1. TiAu2Al (P4/mmm), (110) surface, 8.6 Å film: DFT-PBEsol WF 4.4 eV
2. Pt5Zn4Ga (P4/mmm), (101) surface, 5.6 Å film: vdW-DF2 WF 4.9 eV
3. CoCu2Al4 (R-3m), (11-20)-oriented surface, 4.1 Å thick film: DFT-PBEsol WF 4.4 eV
4. Ba2PtSi (Amm2), (010)-oriented surface, 5.0 Å thick film: DFT-PBEsol WF 1.9 eV
5. ScZrSe (P4/nmm), (101) surface, 10.4 Å film: WC WF 2.9 eV
6. Ca6PdAu5 (Cmmm), (010) surface, 7.5 Å film: TM WF 3.0 eV
7. Zr2Ni3Sn2 (R3m), (11-20) surface, 10.9 Å film: HISS WF 4.2 eV
8. V3W3Cr2 (Immm), (010)-oriented surface, 6.4 Å thick film: DFT-PBEsol WF 4.9 eV